Computed values

| Compound | Symmetry | System | Method | Remark | Enthalpy relative to the P41212 structure [meV/atom] |
|---|---|---|---|---|---|
| CO2 | P42/mnm, No. 136 | at 4 GPa | MS2 | doubtful: it includes the strain energy of another functional's geometry | 1099 |